DFT results

[r²SCAN+rVV10//rev-vdW-DF2] reaction Al(N(CH3)2)2* + ZrCpCl3* → Al(N(CH3)2)2Cl* + ZrCpCl2* on Al-terminated D023-ZrAl3(110) (remark: the same calculation in rev-vdW-DF2 missed its lab check): activation energy Ea (reference: reactants adsorbed separately) = 0.41 eV
[r²SCAN+rVV10//rev-vdW-DF2] reaction HfCp2Cl2* + H* → HfCp2Cl* + HCl* on Hf/N-terminated HfN(100) (remark: the same calculation in rev-vdW-DF2 missed its lab check; only an estimate, as no saddle converged; a reactant or product has no intact minimum): activation energy Ea (reference: reactants adsorbed separately) = 2.35 eV
[rev-vdW-DF2] reaction Rh(C2H4)2(Cp)* + O* → Rh(C2H4)2* + cyclo[CH(O)CHCHCHCH]* on Rh(111) precovered with 5.1 O per nm², surface cell area 1.57 nm² (remark: this method missed its lab check on clean surfaces' barriers; only an estimate, as no saddle converged): activation energy Ea (reference: reactants adsorbed separately) = 1.37 eV
[rev-vdW-DF2] reaction Ir(CH2CHCHCH2)(Cp)* + O* → Ir(cyclo[CCHCHCHCH])(CH2CHCHCH2)* + OH* on Ir(111) precovered with 7.4 O per nm², surface cell area 1.61 nm² (remark: this method missed its lab check on clean surfaces' barriers): activation energy Ea (reference: reactants adsorbed separately) = 0.73 eV
[r²SCAN+rVV10//rev-vdW-DF2] the reaction SiH4* + Cl* → SiH3* + HCl* on Si-terminated Mo5Si3(110) (remark: the same calculation in rev-vdW-DF2 missed its lab check; only an estimate, as no saddle converged): activation energy Ea (reference: reactants adsorbed separately) = 2.05 eV
[r²SCAN+rVV10//rev-vdW-DF2] reaction MoH2Cp2* + H* → MoH2(Cp)* + CpH* on Mo(321) precovered with 10.8 H per nm², surface cell area 1.67 nm² (remark: the same calculation in rev-vdW-DF2 missed its lab check on clean surfaces' barriers; an adsorbate's ring lies on the surface, and has nearly left its metal; a lower path, on which other bonds change too, may exist; only an estimate, as no saddle converged): activation energy Ea (reference: reactants adsorbed separately) = 2.25 eV
[r²SCAN+rVV10//rev-vdW-DF2] Pt(1,5-cyclooctadiene)* + O* → Pt(cyclo[CH₂CH₂CHCHCH₂CHCHCH])* + OH* on the Pt(111) surface, cod: 1,5-cyclooctadiene (remark: the same calculation in rev-vdW-DF2 missed its lab check): activation energy Ea (reference: reactants adsorbed separately) = 1.39 eV
[r²SCAN+rVV10//rev-vdW-DF2] reaction CuCl* + H* → Cu* + HCl* on Al-terminated θ-CuAl2(001) precovered with 19.2 H per nm², surface cell area 1.46 nm² (remark: the same calculation in rev-vdW-DF2 missed its lab check on clean surfaces' barriers; the surface itself rearranges; the layer rearranges into a higher form than its reference, and a lower one may exist): activation energy Ea (reference: reactants adsorbed separately) = 2.44 eV, reverse activation barrier from the separately adsorbed products = 1.03 eV
[rev-vdW-DF2] reaction Al(C₂H₅)₃* + NiCl₂* → Al(C₂H₅)₃Cl* + NiCl* on the Al-terminated NiAl(100) surface (remark: this method missed its lab check; close to its periodic image, so may depend on the cell's size; the barrier may be far too high, as the path may not begin at the reactant's lowest pose; only an estimate, as no saddle converged): activation energy Ea (reference: reactants adsorbed separately) = 0.43 eV
[r²SCAN+rVV10//rev-vdW-DF2] RuH₂(PF₃)₄* + H* → RuH(PF₃)₄* + H₂* on Al-terminated RuAl(100) with a H precoverage of 13.6 per nm², surface cell area 1.61 nm² (remark: the same calculation in rev-vdW-DF2 missed its lab check on clean surfaces' barriers; an adsorbed state may be short-lived; it may split as it lands): activation energy Ea (reference: reactants adsorbed separately) = 0.34 eV
[RPBE//rev-vdW-DF2] the reaction Ru(cymene)(chd)* + O* → Ru(cyclo[C(C(CH3)2)CHCHC(CH3)CHCH])(chd)* + OH* on Ru(0001) precovered with 5.0 O per nm², 1.59 nm² cell, chd: 1,3-cyclohexadiene, cymene: p-cymene: activation energy Ea (reference: reactants adsorbed separately) = 2.52 eV